Simulation summary

Zn$_{2}$Sn$_{2}$AsP$_{3}$ (C2) was studied in evGW0 from r2SCAN, where its minimum vertical QP gap in eigenvalue-only self-consistent GW with fixed W (evGW0) equals 1.47 eV. Within r2SCAN+rVV10 with HSE06 band edges, a Co$_{2}$Si(100) contact on HfSe$_{3}$(001), coincidence cell 2 (remark: this method failed a lab check: a barrier's change between two metals on one substrate) is found to have a Schottky barrier Φ$_{n}$ of 0.109 eV and a Schottky barrier Φ$_{p}$ of 0.717 eV. a vertical GaSe/WSTe heterostructure of monolayers was studied in r2SCAN+rVV10, where its adhesion energy equals 15.1 meV/Å^2, its interlayer distance d equals 3.77 Å and its interface dipole equals 0.0646 eV. a vertical GaS/MoTeSe heterostructure of monolayers was studied in HSE06 with r2SCAN's spin-orbit shift, where its calculated band gap E$_{g}$ of MoTeSe equals 1.59 eV and its calculated band gap E$_{g}$ of GaS equals 3.30 eV. BeO(11$\bar{2}$0) on top of InSb(110) was studied in r2SCAN+rVV10, where its work of separation equals 0.244 J/m², its shortest interatomic distance across the interface equals 3.12 Å and its interface dipole equals -0.0798 eV. Within r2SCAN+rVV10 with HSE06 band edges, a LuPd(110) contact on SrCaSn(100) (remark: this method failed a lab check: a barrier's change between two metals on one substrate) is found to have a Schottky barrier Φ$_{n}$ of 0.181 eV and a Schottky barrier Φ$_{p}$ of 0.438 eV. Within r2SCAN+rVV10, P21/m MoTe2(001) on Pm-3m LuPd(110) is found to have a work of separation of 1.27 J/m², a shortest interatomic distance across the interface of 2.75 Å and a contact potential difference Φ(MoTe$_{2}$) − Φ(LuPd) of 1.07 eV. Within r2SCAN+rVV10 with HSE06 band edges, an Al(111) contact on CaPdF$_{6}$(01$\bar{1}$2) (remark: this method failed a lab check: a barrier's change between two metals on one substrate) is found to have a Schottky barrier Φ$_{n}$ of 1.10 eV and a Schottky barrier Φ$_{p}$ of 3.34 eV. Within r2SCAN+rVV10, Ti$_{3}$InN(100) on top of Ta$_{4}$N$_{5}$(001) is found to have a work of separation of 4.52 J/m², a shortest interatomic distance across the interface of 1.99 Å and a contact potential difference Φ(Ti$_{3}$InN) − Φ(Ta$_{4}$N$_{5}$) of 0.921 eV. Within r2SCAN+rVV10, ScPt(111) on top of hexagonal MoS$_{2}$(0001) is found to have a shortest interatomic distance across the interface of 2.53 Å and an interface dipole of -1.94 eV. Sb$_{2}$Te$_{3}$ in bilayer form was studied in r2SCAN+rVV10, where its layer-breathing force constant per unit area (K$_{z}$) equals 35.1 GPa/nm, its interlayer sliding stiffness equals 17.4 GPa/nm and its interlayer gap between outermost atomic planes equals 2.99 Å. Within r2SCAN+rVV10 with HSE06 band edges, the SiO$_{2}$(001) (P4$_{1}$2$_{1}$2)/LiZnN(110) heterojunction, coincidence cell 3 is found to have a valence band step from LiZnN to SiO$_{2}$ of -3.21 eV and a conduction band step from LiZnN to SiO$_{2}$ of 2.45 eV.